DFT results

DFT (LDA) run on Au2HfPd(001) surface (Pmmn), 20.0 Å thin film (remark: doubtful: it includes the strain energy of another functional's geometry) finished: surface energy per unit area = 1.82 J m⁻²
DFT-HSE06 run on SnGe3Se8 (C2), Te substituting for Se (site 4 of 4), 1 in 24 finished: calculated largest eigenvalue gap in the neighborhood of the Fermi level = 2.324 eV, calculated electronic gap between occupied and empty levels = 2.324 eV
DFT-HSE06 run on CaYZn4 (Immm), Vac_Ca⁰, vs. pure elements, 24 atoms/cell (remark: doubtful: it includes the strain energy of another functional's geometry) finished: E_f = 2.48 eV
DFT-PBEsol run on AlCaGa3 (I4mm), Vac_Al⁰, vs. pure elements, 25 atoms/cell finished: E_f = 0.31 eV
HSE06+D3 run on HfSe6Sn2 (P-31m) finished: calculated VBM–CBM gap = 1.00 eV
EAM (force field) run on Fe2CoPt2Ni (P4mm) (remark: without LO-TO splitting) finished: highest optical phonon frequency at Γ = 292 cm-1
DFT-HSE06 run on AlCuSSe(010) surface (Cc), 3.8 Å thin film finished: calculated lowest direct band-gap energy E_dir = 3.736 eV
DFT-PBEsol run on wurtzite lithium bromide(10-10) surface, 3.6 Å thin film finished: average nearest-neighbor distance = 2.426 angstrom, z_max − z_min of the slab's atomic positions = 1.638 angstrom, minimum interatomic distance = 2.426 angstrom
DFT-HSE06 run on Al6CuIr (P4/mmm), Al_Ir⁰, simulation box of 32 atoms finished: density of states N(E) averaged over approximately E_F ± 0.4 eV = 0.300 states/eV per atom
DFT-HSE06 run on GaSn2Y6(10-10) surface (P-62m), 21.3 Å thin film (remark: doubtful: it includes the strain energy of another functional's geometry) finished: surface energy per unit area = 1.02 J m⁻²
DFT-PBEsol run on AlB2Mg2Rh5 (P4/mbm), Ni_Rh (4-fold site), 5% Ni doping finished: density of states N(E) averaged over approximately E_F ± 0.4 eV = 0.279 states/eV per atom
DFT-HSE06 run on MgBe2Zn2S5 (R3m), (11-20) surface, 5.5 Å film finished: ionization energy = 6.86 eV
HSEsol+SOC run on Ga2STe2 (Imm2) finished: calculated lowest direct band-gap energy E_dir = 2.098 eV
vdW-DF3-opt2 run on NiSn3Sr (I4mm) finished: density of states N(E) averaged over approximately E_F ± 0.4 eV = 0.363 states/eV per atom
LAK run on Pt3W (P6_3/mmc) finished: density of states N(E) averaged over approximately E_F ± 0.4 eV = 0.540 states/eV per atom
DFT (LDA) run on CdRb2SnTe4 (I-42m), Vac_Cd⁰, simulation box of 32 atoms finished: calculated largest eigenvalue gap in the neighborhood of the Fermi level = 0.885 eV, calculated electronic gap between occupied and empty levels = 0.000 eV